InTaSe2 in P-6m2
functional: DFT (r2SCAN)
number of electrons in occupied 5s states per In atom: 1.5
occupied In 5s band center relative to the Fermi level: -4.32 eV
number of electrons in occupied 5p states per In atom: 1.4
number of electrons in occupied 5d states per Ta atom: 4.0
occupied Ta 5d band center relative to the Fermi level: -2.79 eV
number of electrons in occupied 4p states per Se atom: 4.4

C11H14Cl2O in P2_1
functional: r2SCAN+rVV10
electron density-of-states effective mass: 11 m_e
conduction-band effective DOS at room temperature: 8.6e+20 per cm³
energy difference between the first and second conduction bands: 0.02 eV
hole eff. mass: 13 m_e
hole density-of-states effective mass: 13 m_e
valence-band effective DOS at room temperature: 1.2e+21 per cm³

Sc2HfGa6 in P6/mmm
functional: DFT (r2SCAN)
Ga–Ga nearest-neighbor distance: 2.46 Å
minimum Hf–Ga interatomic distance: 2.96 Å
minimum Sc–Ga interatomic distance: 2.96 Å

Al1 Cu1 Se1 Te1 in I2_12_12_1
functional: r2SCAN with spin–orbit coupling
spin-orbit split-off energy: 0.30 eV
valence-band spin splitting: 0.00 meV
valence-band spin-splitting coefficient α: 0.08 eV Å
spin-splitting energy ΔE (CB): 0.00 meV